Formula & Space group & Functional & Formation energy from the elements [eV per atom] \\
\hline
BaSrAl4 & Imm2 & r2SCAN meta-GGA & -0.29 \\
intermetallic CoIrNi2Cu8 & I4/mmm & r2SCAN meta-GGA & 0.06 \\